DFT results

Formula & Case & Method & Remark & Result \\
\hline
amorphous ternary oxide containing gallium and zinc in a mole ratio of 1 to 1 & O atom (neighbours Ga at 1.85 Å (which has 4 O), Zn at 1.98 Å (4 O), Zn at 2.05 Å (5 O); H at 2.24 Å; 2.24 Å from the defect) at interstitial H (charge 0; as H on metal; nearest metals Zn at 1.7 Å, Zn at 1.9 Å, Ga at 3.1 Å, Zn at 3.4 Å and Ga at 3.6 Å) & LAK on r2SCAN geometries & a learned potential made the glass; the structure isn't a minimum in HSE06; this form is never the stable one in HSE06 & net s spin on the atom (in its PAW sphere) 0.008 electrons; net p spin on the atom (in its PAW sphere) 0.187 electrons \\
amorphous ternary oxide containing indium and zinc in a mole ratio of 1 to 1 & In atom (neighbours O at 2.07, 2.14, 2.18 and 2.25 Å; H at 1.83 Å; nearest metal Zn at 2.98 Å; 1.83 Å from the defect) at an O vacancy holding two H (charge +1; as two H on metals; the missing O was bonded to 2 In and 1 Zn; nearest metals Zn at 1.8 Å, In at 2.1 Å, In at 2.2 Å, In at 3.2 Å and In at 3.4 Å) & HSE06 on r2SCAN geometries & a learned potential made the glass; the structure isn't a minimum in HSE06; this form is never the stable one in HSE06 & net s spin on the atom (in its PAW sphere) 0.002 electrons; net p spin on the atom (in its PAW sphere) 0.004 electrons; net d spin on the atom (in its PAW sphere) 0.003 electrons \\
amorphous In-Ga-Zn oxide (In:Ga:Zn = 1:1:4) & In atom (neighbours O at 2.10, 2.11, 2.12, 2.16 and 2.20 Å; nearest metal Zn at 3.03 Å; 5.16 Å from the defect) at an O vacancy (charge +1; the missing O was bonded to 1 In, 1 Ga and 2 Zn; nearest metals Ga at 1.8 Å, Zn at 2.0 Å, In at 2.5 Å, Zn at 2.6 Å and Ga at 3.2 Å) & HSE06 on r2SCAN geometries & a learned potential made the glass; this form is never the stable one in HSE06 & net s spin on the atom (in its PAW sphere) 0.001 electrons; net p spin on the atom (in its PAW sphere) 0.001 electrons; net d spin on the atom (in its PAW sphere) 0.000 electrons \\
am-InGaZnO4 & Ga atom (neighbours O at 1.84, 1.85, 1.88 and 1.88 Å; H at 2.18 Å; nearest metal Zn at 2.85 Å; 2.18 Å from the defect) at interstitial H (charge 0; as H on metal; nearest metals Zn at 1.7 Å, Ga at 2.2 Å, Zn at 2.8 Å, Ga at 2.8 Å and Ga at 3.0 Å) & LAK on r2SCAN geometries & a learned potential made the glass; this form is never the stable one in HSE06 & net s spin on the atom (in its PAW sphere) -0.004 electrons; net p spin on the atom (in its PAW sphere) -0.003 electrons; net d spin on the atom (in its PAW sphere) 0.007 electrons \\
amorphous In-Ga-Zn oxide (In:Ga:Zn = 3:1:2) & Zn atom (neighbours O at 1.88, 1.98 and 2.04 Å; nearest metal In at 2.95 Å; 2.06 Å from the defect) at an O vacancy (charge +1; the missing O was bonded to 1 In, 1 Ga and 2 Zn; nearest metals Ga at 2.0 Å, Zn at 2.1 Å, Zn at 2.3 Å, In at 2.6 Å and Ga at 3.3 Å) & HSE06 on r2SCAN geometries & a learned potential made the glass; this form is never the stable one in HSE06 & net s spin on the atom (in its PAW sphere) 0.042 electrons; net p spin on the atom (in its PAW sphere) 0.042 electrons; net d spin on the atom (in its PAW sphere) 0.002 electrons \\
amorphous In-Ga oxide (In:Ga = 1:1) & O atom (neighbours Ga at 1.89 Å (which has 5 O), In at 2.13 Å (5 O), In at 2.21 Å (6 O); 2.94 Å from the defect) at an O vacancy (charge +1; the missing O was bonded to 3 In and 1 Ga; nearest metals Ga at 1.8 Å, In at 2.3 Å, In at 2.6 Å, In at 2.7 Å and Ga at 3.6 Å) & LAK on r2SCAN geometries & a learned potential made the glass; this form is never the stable one in HSE06 & net s spin on the atom (in its PAW sphere) 0.006 electrons; net p spin on the atom (in its PAW sphere) 0.054 electrons \\
amorphous ternary oxide containing indium and zinc in a mole ratio of 1 to 2 & Zn atom (neighbours O at 1.93, 1.99 and 2.02 Å; nearest metal In at 2.80 Å; 1.91 Å from the defect) at an O vacancy (charge +1; the missing O was bonded to 4 Zn; nearest metals Zn at 1.9 Å, Zn at 1.9 Å, Zn at 2.0 Å, Zn at 2.4 Å and Zn at 3.4 Å) & HSE06 on r2SCAN geometries & a learned potential made the glass; it may ionize in a larger cell; this form is never the stable one in HSE06 & net s spin on the atom (in its PAW sphere) 0.026 electrons; net p spin on the atom (in its PAW sphere) 0.024 electrons; net d spin on the atom (in its PAW sphere) 0.005 electrons \\
amorphous InGaZnO_x (In/Ga/Zn molar ratio 5/1/3) & In atom (neighbours O at 2.11, 2.16, 2.17, 2.21 and 2.46 Å; nearest metal Zn at 3.02 Å; 2.11 Å from the defect) at an O vacancy (charge +1; the missing O was bonded to 3 In and 1 Zn; nearest metals Zn at 1.9 Å, In at 2.1 Å, In at 2.2 Å, In at 2.8 Å and Zn at 3.0 Å) & HSE06 on r2SCAN geometries & a learned potential made the glass; it may ionize in a larger cell; this form is never the stable one in HSE06 & net s spin on the atom (in its PAW sphere) 0.064 electrons; net p spin on the atom (in its PAW sphere) 0.034 electrons; net d spin on the atom (in its PAW sphere) 0.009 electrons \\
amorphous Ga-Zn oxide (Ga:Zn = 2:1) & Ga atom (neighbours O at 1.82, 1.86 and 1.87 Å; nearest metal Ga at 2.80 Å; 1.78 Å from the defect) at an O vacancy holding one H (charge 0; as H on metal; the missing O was bonded to 2 Ga and 1 Zn; nearest metals Ga at 1.6 Å, Ga at 1.8 Å, Zn at 2.1 Å, Ga at 3.2 Å and Ga at 3.3 Å) & DFT (r2SCAN) & a learned potential made the glass; this form is never the stable one in HSE06 & net s spin on the atom (in its PAW sphere) 0.043 electrons; net p spin on the atom (in its PAW sphere) 0.069 electrons; net d spin on the atom (in its PAW sphere) 0.017 electrons \\
amorphous InGaZnO_x (In/Ga/Zn molar ratio 2/1/1) & H atom (neighbours In at 1.95 Å (which has 4 O), In at 2.03 Å (6 O); nearest O at 2.60 and 2.66 Å) at an O vacancy holding one H (charge 0; as H on metal; the missing O was bonded to 3 In and 1 Zn; nearest metals In at 1.8 Å, Zn at 2.1 Å, In at 2.2 Å, In at 2.4 Å and Ga at 3.3 Å) & HSE06 on r2SCAN geometries & a learned potential made the glass; it may ionize in a larger cell; this form is never the stable one in HSE06 & net s spin on the atom (in its PAW sphere) 0.056 electrons \\
amorphous In-Ga-Zn oxide (In:Ga:Zn = 2:1:3) & O atom (neighbours Zn at 1.91 Å (which has 5 O), Zn at 2.01 Å (4 O), Zn at 2.04 Å (5 O), Zn at 2.09 Å (4 O); 2.38 Å from the defect) at interstitial H (charge 0; as H on metal; nearest metals Zn at 1.8 Å, Zn at 1.9 Å, Zn at 2.6 Å, Ga at 2.6 Å and Zn at 3.0 Å) & LAK on r2SCAN geometries & a learned potential made the glass; the structure isn't a minimum in HSE06; this form is never the stable one in HSE06 & net s spin on the atom (in its PAW sphere) 0.007 electrons; net p spin on the atom (in its PAW sphere) 0.097 electrons \\
amorphous Ga-Zn oxide (Ga:Zn = 5:1) & O atom (neighbours Ga at 1.83 Å (which has 3 O), Ga at 1.87 Å (4 O), Zn at 1.89 Å (4 O); 3.31 Å from the defect) at an O vacancy (charge +1; the missing O was bonded to 3 Ga and 1 Zn; nearest metals Ga at 1.6 Å, Zn at 2.2 Å, Ga at 2.5 Å, Ga at 2.5 Å and Ga at 3.2 Å) & DFT (r2SCAN) & a learned potential made the glass; this form is never the stable one in HSE06 & net s spin on the atom (in its PAW sphere) 0.006 electrons; net p spin on the atom (in its PAW sphere) 0.054 electrons \\
amorphous InGaZnO_x (In/Ga/Zn molar ratio 2/1/2) & Ga atom (neighbours O at 1.80, 1.83 and 1.84 Å; nearest metal Zn at 3.08 Å; 1.89 Å from the defect) at an O vacancy (charge +1; the missing O was bonded to 2 Ga and 1 Zn; nearest metals Ga at 1.6 Å, Ga at 1.9 Å, Zn at 2.1 Å, Zn at 3.0 Å and In at 3.2 Å) & DFT (r2SCAN) & a learned potential made the glass; this form is never the stable one in HSE06 & net s spin on the atom (in its PAW sphere) 0.017 electrons; net p spin on the atom (in its PAW sphere) 0.039 electrons; net d spin on the atom (in its PAW sphere) 0.012 electrons \\
amorphous InGaZnO_x (In/Ga/Zn molar ratio 1/4/1) & O atom (neighbours Ga at 1.90 Å (which has 4 O), In at 2.15 Å (5 O), In at 2.15 Å (4 O), Zn at 2.21 Å (5 O); 2.62 Å from the defect) at an O vacancy (charge +1; the missing O was bonded to 1 In and 2 Ga; nearest metals In at 1.4 Å, Ga at 1.8 Å, Ga at 3.2 Å, Ga at 3.3 Å and Ga at 3.4 Å) & DFT (r2SCAN) & a learned potential made the glass; this form is never the stable one in HSE06 & net s spin on the atom (in its PAW sphere) 0.005 electrons; net p spin on the atom (in its PAW sphere) 0.058 electrons \\
amorphous ternary oxide containing indium and gallium in a mole ratio of 1 to 5 & O atom (neighbours Ga at 1.81 Å (which has 4 O), Ga at 1.85 Å (4 O), In at 2.15 Å (5 O); 2.57 Å from the defect) at interstitial H (charge 0; as H on metal; nearest metals Ga at 2.2 Å, Ga at 2.9 Å, In at 3.1 Å, Ga at 3.3 Å and Ga at 3.3 Å) & DFT (r2SCAN) & a learned potential made the glass; the structure isn't a minimum in HSE06; this form is never the stable one in HSE06 & net s spin on the atom (in its PAW sphere) 0.002 electrons; net p spin on the atom (in its PAW sphere) 0.043 electrons \\
amorphous In-Ga-Zn oxide (In:Ga:Zn = 4:2:3) & In atom (neighbours O at 2.06, 2.07, 2.23 and 2.26 Å; nearest metal In at 2.89 Å; 2.14 Å from the defect) with the most spin in its sphere at an O vacancy (charge +1; the missing O was bonded to 3 In; nearest metals In at 2.1 Å, In at 2.1 Å, In at 2.5 Å, Zn at 2.9 Å and In at 3.3 Å) & HSE06 on r2SCAN geometries & a learned potential made the glass; it may ionize in a larger cell; this form is never the stable one in HSE06 & net s spin on the atom (in its PAW sphere) 0.071 electrons; net p spin on the atom (in its PAW sphere) 0.026 electrons; net d spin on the atom (in its PAW sphere) 0.015 electrons \\